Computed values

Formula  Space group  System  Functional  Remark  Anisotropic ¹⁸⁷Re hyperfine constant b (A∥ = a + 2b) [MHz]
carbon  Fd-3m  Re_C, charge 0, spin 1/2, about D2d symmetry, nucleus: Re with 12 C at 1.85 to 2.60 Å, part of the defect and with the most spin  r2SCAN on HSE06 geometries  transition-metal guests' couplings missed their lab check; the orbital term is left out, and may be large  174